Calculated properties

We ran HSE06 on trigonal Ca2O2H2BrCl (P3m1, trigonal) and found that its calculated Eg^dir is 5.80 eV, its calculated band gap with SOC is 5.62 eV and its calculated direct band gap with SOC is 5.62 eV.

We ran r²SCAN+rVV10 on monoclinic KGeBrF2 (P2_1/m, monoclinic) and found that its calculated Eg^dir is 4.01 eV.

We ran HSE06 on monoclinic TcPaO5 (C2/c, monoclinic) and found that its calculated Eg^dir is 0.71 eV.

When monoclinic Fe2MnLi6O6 (C2/m, monoclinic) is calculated with HSE06, the calculated Eg^dir is 3.27 eV.